DFT results

- Mg$_{2}$Al$_{2}$Se$_{3}$Te$_{2}$ (P$\bar{3}$m1), two-dimensional structure, 2 monolayers: HSE06+D3 electron effective mass 0.27 electron masses
- Sc-V-Ru compound Sc$_{3}$VRu$_{4}$ (P4/mmm), La at the Sc position (14-fold site), 1/12 substitution: DFT (PBEsol) density of states within about 0.4 eV of the Fermi level 0.594 states/eV per atom
- calcium platinum boride (CaPt$_{6}$B$_{2}$) (P6/mmm), (10$\bar{1}$1) surface plane, t$_{film}$ = 3.6 Å: DFT (PBEsol) work function 4.99 eV
- Au-Cu compound Au$_{3}$Cu$_{8}$ (C2/m): optPBE-vdW (remark: doubtful: it includes the strain energy of another functional's geometry) formation energy -0.02 eV per atom